Relaxed structures from a DFT study of interstitial H near the interface of amorphous Al2O3 on monolayer MoS2

They can include metastable forms and reference structures, such as a clean host or a free molecule. Learned potentials proposed many of the starting structures, and made any amorphous part.

A periodic cell (Al60H9Mo16O94S32, charge +1), relaxed in r2SCAN+rVV10:
211
Lattice="12.6898 0 0 0 10.9897 0 0 0 19.6064" pbc="T T T"
S 3.663 1.569 1.54
S 6.831 1.569 1.549
S 2.067 4.319 1.548
S 5.247 4.312 1.548
S 8.413 4.314 1.548
S 11.589 4.318 1.535
S 0.482 7.066 1.521
S 3.674 7.056 1.533
S 9.989 7.072 1.544
S 2.088 9.805 1.548
S 5.256 9.81 1.539
S 0.456 1.574 1.61
S 9.995 1.567 1.552
S 6.829 7.062 1.559
S 8.413 9.812 1.552
S 11.554 9.811 1.557
Mo 11.57 0.644 3.121
Mo 2.079 0.656 3.099
Mo 5.243 0.651 3.102
Mo 8.411 0.652 3.11
Mo 0.481 3.422 3.119
Mo 3.658 3.399 3.102
Mo 6.829 3.398 3.111
Mo 10.006 3.406 3.102
Mo 5.242 6.138 3.111
Mo 8.418 6.143 3.106
Mo 2.075 6.158 3.085
Mo 11.588 6.155 3.084
Mo 0.471 8.891 3.083
Mo 3.677 8.882 3.092
Mo 6.833 8.9 3.109
Mo 9.992 8.897 3.118
S 11.587 4.346 4.644
S 0.485 7.067 4.645
S 2.069 9.785 4.613
S 0.483 1.573 4.667
S 3.657 1.565 4.654
S 6.824 1.566 4.67
S 9.996 1.577 4.666
S 2.076 4.342 4.655
S 5.239 4.307 4.67
S 8.42 4.311 4.669
S 3.656 7.059 4.659
S 6.83 7.061 4.666
S 10.006 7.06 4.661
S 5.243 9.81 4.663
S 8.411 9.814 4.678
S 11.591 9.801 4.669
H 1.859 10.745 6.536
H 8.296 6.992 6.856
H 9.078 2.336 7.193
H 3.121 2.448 7.292
O 2.151 2.757 7.344
O 2.169 0.025 7.413
O 11.232 3.66 7.397
O 10.45 9.281 7.655
O 4.649 2.163 7.758
O 11.545 6.719 7.768
O 8.464 6.982 7.811
O 0.667 8.99 7.834
O 12.252 0.753 7.862
O 9.418 1.807 7.922
O 6.615 4.647 8.139
O 3.799 4.892 8.098
O 0.973 5.449 8.053
Al 1.248 1.418 8.187
Al 11.896 5.026 8.167
Al 10.142 7.712 8.249
Al 11.915 9.981 8.209
Al 11.235 2.187 8.285
Al 0.693 7.249 8.299
O 2.661 7.667 8.328
O 4.463 10.029 8.307
Al 5.189 3.705 8.424
Al 2.14 4.192 8.438
Al 2.429 9.48 8.419
O 5.56 7.215 8.537
Al 5.088 0.727 8.65
Al 7.064 6.185 8.7
Al 3.903 6.513 8.777
O 6.753 1.223 9.151
O 0.339 2.859 9.197
Al 5.423 8.841 9.213
Al 8.489 1.551 9.418
O 2.264 1.246 9.617
O 11.45 4.994 9.91
O 0.194 7.404 10.017
O 10.024 7.507 9.999
O 11.925 9.954 10.001
O 10.788 2.047 10.06
O 2.508 3.895 10.139
O 6.768 9.499 10.069
O 9.29 0.137 10.163
O 5.153 3.448 10.222
O 2.045 9.785 10.173
O 7.522 6.372 10.437
O 4.734 0.61 10.456
O 3.72 6.217 10.543
Al 1.508 2.503 10.617
O 7.959 2.715 10.672
O 4.498 8.684 10.698
Al 11.163 0.344 10.83
Al 11.659 3.448 10.752
Al 11.463 6.586 10.801
Al 2.965 0.26 10.914
Al 6.145 2.005 10.867
Al 0.547 8.949 10.887
Al 8.056 10.246 10.97
Al 3.929 4.502 11.115
O 0.121 0.92 11.393
Al 8.863 7.339 11.379
Al 5.406 10.11 11.542
Al 3.426 7.643 11.618
O 0.403 3.302 11.847
O 6.91 0.32 11.875
Al 6.784 5.731 11.895
O 2.528 1.759 12.094
Al 8.797 3.233 12.096
O 10.48 3.729 12.129
O 1.763 8.006 12.118
O 8.687 9.026 12.081
O 10.163 6.413 12.157
O 12.515 5.768 12.279
O 12.061 8.44 12.321
O 3.745 10.397 12.332
O 5.297 5.007 12.369
O 10.606 10.81 12.509
O 5.849 2.37 12.64
O 2.866 4.386 12.644
O 7.758 4.489 12.789
Al 0.74 1.55 12.896
O 7.637 6.982 12.915
O 5.972 9.102 12.885
Al 0.983 4.456 13.111
Al 10.943 5.136 13.146
Al 0.52 7.192 13.136
O 8.822 1.856 13.18
O 4.036 7.181 13.274
Al 10.786 9.207 13.279
Al 7.082 1.244 13.561
Al 3.193 2.724 13.613
Al 10.289 1.052 13.71
Al 7.592 8.929 13.718
O 1.407 0.039 13.774
Al 6.035 3.835 13.761
Al 3.137 10.763 13.871
Al 3.447 5.627 13.992
O 11.977 1.55 14.067
O 1.45 2.868 14.136
O 1.591 5.906 14.116
Al 8.066 5.848 14.203
Al 4.993 8.389 14.164
O 12.155 4.373 14.343
O 9.534 8.509 14.442
O 9.711 5.233 14.496
O 3.752 1.266 14.574
O 4.299 3.908 14.558
O 7.213 10.738 14.575
O 12.09 7.099 14.679
O 6.878 2.59 14.811
O 11.707 9.719 14.825
O 6.593 5.241 14.902
O 3.764 9.477 14.96
O 6.492 8.145 15.055
Al 0.278 10.902 15.09
O 9.793 0.35 15.205
Al 12.597 2.789 15.365
Al 0.049 5.573 15.724
O 3.768 6.018 15.738
Al 10.201 7.022 15.687
O 8.411 6.702 16.012
Al 12.597 8.266 16.04
Al 10.092 9.728 16.045
Al 9.967 4.329 16.13
O 1.148 9.55 16.064
O 10.791 2.776 16.19
O 0.501 1.245 16.253
Al 4.096 1.346 16.324
Al 4.263 4.395 16.421
Al 7.141 10.885 16.443
O 0.68 4.043 16.506
O 11.058 5.628 16.544
Al 2.868 9.462 16.518
Al 6.977 2.63 16.575
Al 7.107 5.319 16.632
Al 7.261 8.162 16.649
O 5.768 1.176 16.722
Al 9.875 1.33 16.666
O 0.952 6.871 16.657
O 10.949 8.281 16.733
O 8.419 9.514 16.658
O 3.348 2.87 16.777
O 8.358 4.049 16.778
O 3.005 0.156 17.132
O 8.17 1.351 17.06
O 5.87 4.054 17.087
Al 2.684 6.641 17.057
O 6.197 9.531 17.347
O 10.686 10.952 17.427
O 3.31 8.175 17.527
Al 1.996 3.689 17.587
O 6.616 6.75 17.637
Al 1.392 0.741 17.672
H 5.302 9.47 17.691
O 2.971 5.096 17.88
H 11.413 10.793 18.061
H 5.864 6.808 18.235
O 1.543 2.294 18.584
O 0.403 10.689 18.611
H 0.729 9.993 19.186
H 1.028 2.283 19.417

A periodic cell (Al60H9Mo16O94S32, charge -1), relaxed in r2SCAN+rVV10:
211
Lattice="12.6898 0 0 0 10.9897 0 0 0 19.6064" pbc="T T T"
S 3.596 1.662 1.511
S 6.757 1.662 1.51
S 9.929 1.662 1.513
S 1.997 4.401 1.537
S 5.171 4.403 1.509
S 8.343 4.412 1.505
S 11.528 4.407 1.505
S 3.595 7.143 1.494
S 6.766 7.149 1.512
S 0.425 7.152 1.484
S 9.921 7.162 1.502
S 2.022 9.897 1.509
S 5.179 9.906 1.513
S 8.343 9.901 1.505
S 11.491 9.902 1.515
S 0.396 1.674 1.581
Mo 11.523 6.249 3.046
Mo 0.405 8.982 3.043
Mo 2.012 0.746 3.068
Mo 5.177 0.745 3.077
Mo 8.339 0.743 3.065
Mo 11.508 0.735 3.08
Mo 0.412 3.511 3.104
Mo 3.589 3.49 3.08
Mo 6.762 3.493 3.071
Mo 9.934 3.504 3.065
Mo 2.008 6.243 3.064
Mo 5.175 6.236 3.064
Mo 8.348 6.236 3.072
Mo 3.604 8.969 3.057
Mo 6.763 8.985 3.066
Mo 9.926 8.989 3.073
S 0.416 1.657 4.639
S 3.593 1.652 4.625
S 6.762 1.663 4.633
S 9.926 1.669 4.615
S 2.01 4.427 4.643
S 5.177 4.406 4.631
S 8.349 4.407 4.632
S 11.508 4.447 4.612
S 3.593 7.149 4.627
S 0.416 7.161 4.61
S 6.76 7.154 4.628
S 9.942 7.157 4.617
S 1.996 9.876 4.577
S 5.176 9.897 4.63
S 8.342 9.904 4.633
S 11.523 9.892 4.625
H 1.98 10.62 6.585
H 8.31 7.16 6.73
H 9.056 1.567 6.941
H 3.243 2.38 7.278
O 2.276 2.664 7.338
O 11.393 3.5 7.313
O 2.327 10.919 7.44
O 11.652 6.608 7.649
O 10.575 9.19 7.614
O 8.506 7.001 7.665
O 12.389 0.661 7.777
O 9.459 1.535 7.816
O 4.793 2.126 7.777
O 0.783 8.927 7.84
O 6.608 4.671 7.89
O 1.068 5.363 8.025
Al 11.205 1.988 8.09
O 3.821 4.862 8.104
Al 12 4.913 8.063
Al 10.243 7.596 8.145
Al 1.376 1.332 8.204
Al 12.032 9.897 8.183
Al 5.235 3.726 8.342
Al 0.798 7.172 8.274
O 2.724 7.602 8.307
O 6.947 0.48 8.467
Al 2.176 4.074 8.481
Al 7.114 6.16 8.534
Al 2.561 9.409 8.503
Al 5.232 0.606 8.553
O 5.606 7.215 8.645
O 4.486 9.892 8.58
Al 3.951 6.476 8.792
Al 8.373 1.08 9.188
O 0.576 2.802 9.186
Al 5.553 8.782 9.51
O 2.4 1.112 9.644
O 11.589 4.837 9.799
O 10.131 7.242 9.846
O 10.939 1.883 9.854
O 0.276 7.333 9.983
O 12.049 9.909 9.964
O 5.296 3.623 10.169
O 2.661 3.787 10.165
O 7.635 6.161 10.213
O 9.342 10.981 10.17
O 4.962 0.822 10.345
O 2.226 9.673 10.28
O 7.794 2.276 10.475
O 6.934 9.267 10.46
Al 1.661 2.389 10.635
Al 11.814 3.255 10.576
O 3.664 6.231 10.553
Al 11.555 6.411 10.703
Al 11.24 0.284 10.774
Al 3.29 0.212 10.912
Al 5.995 2.158 10.934
Al 0.616 8.878 10.898
Al 3.954 4.553 11.141
O 4.722 8.524 11.066
Al 8.31 10.081 11.237
Al 8.959 7.133 11.258
O 0.186 0.895 11.361
Al 6.833 5.549 11.657
Al 8.769 2.971 11.848
O 0.489 3.234 11.793
Al 3.443 7.553 11.765
O 10.494 3.451 11.877
O 9.26 8.777 11.885
O 10.245 6.171 12.021
Al 5.779 9.701 12.043
O 2.666 1.708 12.112
O 12.584 5.699 12.186
O 1.775 7.944 12.183
O 5.307 5.006 12.3
O 12.07 8.439 12.271
O 7.097 10.962 12.261
O 4.106 10.488 12.419
O 10.616 10.855 12.449
O 7.668 4.197 12.463
O 7.74 6.734 12.604
O 5.778 2.276 12.678
O 2.85 4.434 12.659
Al 0.784 1.529 12.871
Al 10.891 4.842 12.978
O 8.779 1.779 13.124
Al 0.977 4.431 13.051
Al 0.422 7.17 13.095
Al 10.618 9.156 13.083
O 3.981 7.121 13.472
O 6.205 8.809 13.522
Al 3.223 2.723 13.623
Al 10.301 1.077 13.658
Al 7.067 1.204 13.683
Al 6.079 3.85 13.686
O 1.482 0.044 13.756
Al 3.234 10.82 13.879
O 12.008 1.534 14.018
Al 8.145 5.74 13.987
O 1.476 2.858 14.096
Al 3.299 5.6 14.111
O 12.135 4.312 14.214
O 9.587 4.695 14.187
O 1.474 5.871 14.161
O 4.315 3.944 14.519
Al 4.893 8.237 14.549
O 9.453 8.719 14.49
O 11.997 7.168 14.588
O 3.756 1.324 14.68
O 6.618 5.271 14.732
O 6.877 2.636 14.809
O 11.696 9.76 14.758
Al 7.445 9.122 14.948
O 6.895 10.908 14.931
O 3.65 9.495 14.993
Al 0.258 10.953 15.021
O 9.757 0.466 15.176
Al 12.584 2.821 15.323
O 8.526 6.604 15.525
Al 0.012 5.635 15.591
Al 10.175 7.174 15.647
Al 9.923 4.333 15.914
O 3.565 5.907 15.908
O 6.004 8.251 15.906
Al 12.524 8.381 15.934
Al 10.027 9.826 15.994
O 1.059 9.684 16.141
O 0.48 1.298 16.197
O 10.822 2.823 16.155
Al 4.406 4.391 16.295
O 10.976 5.671 16.298
Al 4.076 1.477 16.441
O 0.651 4.112 16.398
Al 7.251 5.551 16.533
O 8.289 9.659 16.506
Al 9.866 1.427 16.646
Al 7.027 2.818 16.577
O 0.822 6.972 16.563
Al 2.783 9.555 16.551
Al 7.102 0.101 16.748
O 8.384 4.127 16.695
O 10.908 8.385 16.715
O 5.737 1.421 16.926
O 3.355 3.065 16.859
O 5.947 4.226 17.013
O 2.967 0.256 17.184
O 8.193 1.516 17.152
Al 2.468 6.672 17.202
O 10.62 0.031 17.416
O 3.125 8.224 17.516
Al 1.311 0.802 17.641
Al 1.901 3.84 17.592
Al 6.161 8.117 17.724
O 7.072 6.677 17.813
O 6.314 9.976 17.97
H 11.367 10.877 18.027
O 2.444 5.306 18.261
O 1.43 2.378 18.512
H 5.655 10.301 18.593
O 0.346 10.824 18.697
H 0.551 9.903 18.87
H 5.171 8.01 19.005
H 0.963 2.373 19.369

A periodic cell (Al60H9Mo16O94S32, charge +1), relaxed in r2SCAN+rVV10:
211
Lattice="12.6898 0 0 0 10.9897 0 0 0 19.6064" pbc="T T T"
S 3.634 1.691 1.531
S 6.801 1.691 1.532
S 9.969 1.689 1.537
S 2.035 4.439 1.543
S 5.216 4.436 1.53
S 8.384 4.439 1.528
S 11.563 4.44 1.522
S 0.458 7.189 1.512
S 3.641 7.178 1.524
S 6.8 7.184 1.538
S 9.961 7.194 1.528
S 2.059 9.928 1.544
S 5.223 9.93 1.532
S 8.383 9.931 1.535
S 11.526 9.931 1.549
S 0.426 1.698 1.604
Mo 2.05 0.781 3.093
Mo 5.216 0.774 3.09
Mo 8.381 0.772 3.09
Mo 11.544 0.765 3.11
Mo 0.448 3.543 3.115
Mo 3.631 3.521 3.091
Mo 6.801 3.522 3.092
Mo 9.976 3.534 3.085
Mo 2.045 6.277 3.08
Mo 5.216 6.261 3.093
Mo 8.387 6.266 3.088
Mo 11.56 6.277 3.069
Mo 0.441 9.012 3.078
Mo 3.645 9.003 3.086
Mo 6.804 9.017 3.095
Mo 9.963 9.018 3.103
S 3.634 1.687 4.643
S 9.967 1.703 4.641
S 11.55 4.474 4.634
S 0.454 7.186 4.637
S 3.63 7.178 4.649
S 9.978 7.181 4.643
S 2.038 9.912 4.607
S 0.453 1.694 4.662
S 6.798 1.691 4.653
S 5.215 4.431 4.653
S 8.389 4.437 4.651
S 2.048 4.457 4.652
S 6.802 7.181 4.652
S 5.216 9.933 4.651
S 8.382 9.935 4.662
S 11.558 9.922 4.66
H 1.951 10.689 6.611
H 8.356 7.013 6.789
H 8.842 1.67 6.958
H 3.195 2.307 7.333
O 11.404 3.497 7.296
O 2.233 2.638 7.38
O 2.231 10.933 7.506
O 11.659 6.533 7.737
O 8.54 6.904 7.734
O 10.553 9.127 7.707
O 12.293 0.653 7.826
O 9.341 1.581 7.773
O 4.725 2.069 7.805
O 0.735 8.89 7.89
Al 11.105 1.996 8.039
O 6.688 4.573 8.015
O 3.913 4.833 8.058
O 1.091 5.339 8.062
Al 12.029 4.828 8.174
Al 10.252 7.523 8.217
Al 11.99 9.883 8.247
Al 1.272 1.351 8.27
Al 0.75 7.13 8.308
O 2.738 7.592 8.324
Al 5.292 3.631 8.405
Al 2.28 4.11 8.407
O 4.573 9.934 8.409
Al 2.488 9.386 8.473
Al 7.147 6.093 8.612
O 5.649 7.165 8.57
Al 5.197 0.637 8.694
Al 3.993 6.452 8.746
O 6.853 1.137 9.166
O 0.485 2.765 9.264
Al 5.538 8.762 9.342
Al 8.612 1.473 9.427
O 2.297 1.124 9.714
O 10.68 1.958 9.789
O 11.588 4.742 9.905
O 10.128 7.185 9.927
O 0.229 7.293 10.024
O 12.033 9.951 10.048
O 2.704 3.827 10.099
O 9.33 0.024 10.176
O 5.305 3.452 10.217
O 6.881 9.386 10.242
O 7.604 6.208 10.331
O 2.148 9.659 10.25
O 4.855 0.569 10.506
O 3.759 6.196 10.514
Al 1.701 2.515 10.642
O 8.033 2.618 10.682
Al 11.824 3.083 10.673
Al 11.08 0.283 10.795
Al 11.54 6.322 10.758
Al 3.121 0.157 10.942
Al 6.236 1.947 10.857
O 4.644 8.62 10.855
Al 0.558 8.833 10.915
Al 4.033 4.497 11.106
Al 8.213 10.103 11.115
Al 8.954 7.136 11.322
O 12.5 1.205 11.399
Al 3.42 7.606 11.597
Al 5.621 10.005 11.706
O 0.581 3.332 11.841
Al 6.851 5.621 11.794
O 9.158 8.823 11.854
O 7.055 0.228 11.993
O 2.579 1.69 12.139
Al 8.867 3.147 12.104
O 10.606 3.454 12.065
O 10.208 6.16 12.129
O 1.761 7.942 12.14
O 5.33 5.001 12.346
O 12.567 5.731 12.294
O 12.052 8.446 12.353
O 3.896 10.354 12.419
O 10.572 10.832 12.527
O 5.841 2.297 12.63
O 2.908 4.407 12.628
O 7.712 4.34 12.742
O 7.735 6.808 12.775
Al 0.695 1.633 12.882
Al 10.54 9.124 13.04
Al 1.037 4.482 13.119
Al 10.993 4.887 13.094
O 8.804 1.832 13.243
Al 0.466 7.203 13.158
O 6.225 9.085 13.156
O 4.045 7.185 13.264
Al 7.079 1.285 13.623
Al 3.2 2.747 13.643
O 1.355 0.07 13.71
Al 10.313 1.079 13.726
Al 6.009 3.8 13.668
Al 3.097 10.866 13.839
Al 3.433 5.637 13.98
O 11.993 1.584 14.121
Al 8.237 5.707 14.061
Al 4.886 8.498 14.104
O 1.481 2.893 14.159
O 1.605 5.91 14.163
O 12.218 4.376 14.348
O 9.684 4.72 14.331
O 4.322 3.939 14.545
O 9.473 8.633 14.481
O 3.737 1.308 14.633
H 6.086 6.238 14.717
O 12.13 7.181 14.711
Al 7.493 9.177 14.719
O 6.87 2.713 14.825
O 6.548 5.384 14.804
O 6.938 10.944 14.803
O 3.665 9.558 14.917
O 11.699 9.787 14.95
Al 0.255 10.987 15.079
O 9.774 0.462 15.24
Al 12.609 2.852 15.416
O 6.028 8.184 15.421
Al 0.072 5.668 15.699
O 3.809 6.045 15.708
O 8.509 6.519 15.716
Al 10.155 7.157 15.781
Al 12.557 8.416 16.022
Al 10.045 9.825 16.042
Al 9.944 4.354 16.076
O 1.185 9.641 16.135
O 0.544 1.309 16.264
O 10.833 2.835 16.289
Al 4.105 1.437 16.375
Al 4.302 4.452 16.448
O 11.026 5.696 16.422
O 8.239 9.631 16.404
O 0.685 4.145 16.532
Al 2.902 9.566 16.501
Al 7.09 0.055 16.638
Al 6.999 2.783 16.6
Al 9.866 1.414 16.715
Al 7.182 5.535 16.739
O 1.014 7.008 16.665
O 3.347 2.959 16.794
O 8.353 4.147 16.816
O 10.909 8.372 16.8
O 5.754 1.361 16.871
O 5.912 4.175 17.029
Al 2.726 6.679 16.997
O 8.165 1.476 17.141
Al 5.599 8.119 17.147
O 3.045 0.213 17.209
O 3.683 8.192 17.311
O 10.56 0.003 17.512
Al 1.999 3.776 17.604
O 5.949 9.831 17.627
Al 1.396 0.796 17.692
O 6.394 6.737 17.703
O 2.983 5.188 17.884
H 11.336 10.837 18.083
H 5.407 10.264 18.297
O 1.556 2.365 18.591
O 0.36 10.784 18.624
H 0.637 10.119 19.256
H 1.013 2.363 19.405

A periodic cell (Al60H9Mo16O94S32, charge +1), relaxed in r2SCAN+rVV10:
211
Lattice="12.6898 0 0 0 10.9897 0 0 0 19.6064" pbc="T T T"
S 3.58 1.677 1.509
S 6.747 1.677 1.512
S 9.912 1.675 1.521
S 1.981 4.428 1.517
S 5.162 4.422 1.509
S 8.329 4.425 1.51
S 11.504 4.426 1.504
S 0.398 7.175 1.492
S 3.586 7.164 1.502
S 6.746 7.171 1.518
S 9.905 7.181 1.511
S 2.004 9.913 1.524
S 5.169 9.917 1.512
S 8.329 9.918 1.519
S 11.467 9.92 1.53
S 0.367 1.686 1.583
Mo 1.993 0.768 3.069
Mo 5.161 0.761 3.069
Mo 8.325 0.759 3.075
Mo 11.487 0.753 3.094
Mo 0.393 3.53 3.092
Mo 3.576 3.508 3.068
Mo 6.745 3.508 3.072
Mo 9.919 3.518 3.069
Mo 5.161 6.248 3.072
Mo 1.989 6.265 3.058
Mo 8.331 6.252 3.07
Mo 11.503 6.262 3.052
Mo 0.383 8.999 3.056
Mo 3.59 8.989 3.064
Mo 6.749 9.003 3.077
Mo 9.907 9.005 3.087
S 0.399 1.683 4.642
S 3.579 1.675 4.62
S 6.74 1.678 4.634
S 9.907 1.689 4.63
S 1.993 4.444 4.628
S 5.158 4.417 4.633
S 8.332 4.422 4.633
S 11.495 4.457 4.617
S 0.399 7.173 4.615
S 3.574 7.165 4.627
S 6.745 7.167 4.633
S 9.922 7.167 4.627
S 1.98 9.898 4.58
S 5.159 9.92 4.63
S 8.325 9.922 4.646
S 11.504 9.909 4.642
H 1.99 10.64 6.561
H 8.358 6.95 6.798
H 9.081 2.025 7.084
H 3.224 2.324 7.312
O 2.252 2.633 7.346
O 11.389 3.532 7.332
O 2.298 10.905 7.442
O 11.663 6.59 7.713
O 8.539 6.886 7.747
O 10.551 9.146 7.669
O 12.353 0.64 7.826
O 4.732 2.059 7.801
O 9.484 1.665 7.88
O 0.762 8.899 7.857
O 6.688 4.555 8.031
O 3.893 4.8 8.099
Al 12.016 4.9 8.135
O 1.089 5.347 8.054
Al 1.345 1.306 8.211
Al 11.289 2.055 8.197
Al 10.24 7.555 8.215
Al 12.002 9.877 8.215
Al 0.776 7.147 8.296
O 2.754 7.579 8.307
Al 5.289 3.617 8.412
Al 2.237 4.074 8.428
Al 2.526 9.376 8.445
O 4.607 9.921 8.393
Al 7.15 6.072 8.64
O 5.654 7.141 8.561
Al 5.202 0.628 8.691
Al 3.994 6.431 8.751
O 6.857 1.127 9.154
O 0.461 2.734 9.204
Al 5.587 8.751 9.312
Al 8.594 1.447 9.422
O 2.357 1.094 9.657
O 11.592 4.849 9.878
O 10.105 7.226 9.927
O 10.848 1.954 9.957
O 0.259 7.316 10.008
O 12.03 9.906 10.007
O 2.629 3.734 10.111
O 9.389 0.049 10.17
O 5.3 3.438 10.23
O 6.929 9.386 10.219
O 2.194 9.637 10.221
O 7.569 6.206 10.369
O 4.878 0.545 10.511
O 3.735 6.162 10.518
Al 1.6 2.371 10.635
O 8.048 2.609 10.67
Al 11.777 3.291 10.7
Al 11.214 0.29 10.813
Al 11.55 6.426 10.777
O 4.699 8.592 10.821
Al 3.139 0.133 10.931
Al 6.247 1.936 10.881
Al 0.587 8.859 10.9
Al 3.986 4.426 11.065
Al 8.265 10.118 11.094
O 0.143 0.93 11.388
Al 8.937 7.149 11.35
Al 3.442 7.628 11.561
Al 5.663 9.988 11.676
O 0.511 3.248 11.847
Al 6.785 5.649 11.846
O 9.169 8.842 11.882
O 7.079 0.234 11.972
Al 8.848 3.172 12.102
O 10.572 3.562 12.067
O 10.259 6.253 12.14
O 1.795 7.968 12.116
O 2.61 1.613 12.15
O 12.613 5.71 12.283
O 12.083 8.41 12.326
O 5.239 5.023 12.417
O 3.927 10.29 12.409
O 10.643 10.83 12.514
O 2.916 4.271 12.571
O 5.852 2.302 12.653
O 7.662 4.334 12.715
O 7.734 6.814 12.794
Al 0.748 1.545 12.91
Al 10.586 9.103 13.041
Al 1.058 4.434 13.111
Al 10.978 4.969 13.124
Al 0.557 7.173 13.134
O 6.272 9.079 13.137
O 8.826 1.838 13.23
O 4.072 7.219 13.221
Al 7.092 1.259 13.623
Al 3.222 2.689 13.623
Al 10.318 1.06 13.712
O 1.39 0.027 13.787
Al 6.069 3.804 13.76
Al 3.608 5.55 13.759
Al 3.123 10.841 13.816
O 11.999 1.563 14.096
O 1.489 2.847 14.149
Al 8.105 5.726 14.136
O 1.77 5.845 14.098
Al 4.909 8.527 14.062
O 12.224 4.382 14.344
O 9.64 4.806 14.328
O 9.502 8.581 14.49
O 3.782 1.265 14.621
O 4.278 3.907 14.571
O 12.269 7.146 14.68
Al 7.504 9.139 14.706
O 6.538 5.263 14.839
O 6.981 10.904 14.798
O 6.876 2.611 14.853
O 3.654 9.532 14.907
O 11.706 9.748 14.916
Al 0.256 10.949 15.107
O 9.78 0.433 15.222
Al 12.591 2.826 15.388
O 5.988 8.255 15.445
O 4.004 6.101 15.628
H 4.91 6.481 15.577
Al 0.042 5.639 15.713
O 8.425 6.544 15.782
Al 10.05 7.159 15.842
Al 12.561 8.37 15.989
Al 10.067 9.805 16.024
Al 9.901 4.349 16.052
O 10.81 2.83 16.238
O 1.16 9.605 16.176
O 0.522 1.29 16.272
Al 4.128 1.349 16.369
Al 4.305 4.318 16.425
O 10.993 5.704 16.397
O 8.267 9.583 16.403
O 0.649 4.11 16.528
Al 2.885 9.542 16.481
Al 7.123 0.01 16.64
Al 7.014 2.726 16.62
Al 7.082 5.465 16.627
Al 9.874 1.396 16.694
O 1.042 6.954 16.67
O 3.331 2.846 16.786
O 8.33 4.112 16.809
O 10.928 8.346 16.786
O 5.768 1.275 16.885
Al 2.752 6.686 16.955
O 5.879 4.058 17.067
O 3.036 0.165 17.211
O 8.186 1.428 17.159
Al 5.633 8.149 17.178
O 3.686 8.176 17.29
Al 1.987 3.705 17.542
O 10.599 10.978 17.473
O 6.233 6.638 17.614
Al 1.393 0.769 17.693
O 3.027 5.118 17.661
O 6.03 9.804 17.726
H 11.362 10.826 18.065
H 5.505 10.254 18.398
O 1.55 2.345 18.59
O 0.345 10.79 18.646
H 0.61 10.061 19.208
H 0.979 2.355 19.385
